DFT results

Compound; System; Method; Remark; Al 2p3/2 core ionization energy (relative to the vacuum level of the surface with no adsorbate, calibrated using one experimental peak) [eV]
Al2O3(0001) (α phase, clean surface); "surface Al atom (bonded to 3 O, and to O of the adsorbate; 0.5 Å above the adsorbate-free surface's top heavy atom) beside reacted acetylacetone (enol) (split into C5H7O2 (on Al) and H (on O)), 0.73 nm⁻² coverage"; PBEsol ΔSCF on r2SCAN+rVV10 geometries; "its calibration, in a metal, may not carry over; other products may be lower"; 79.05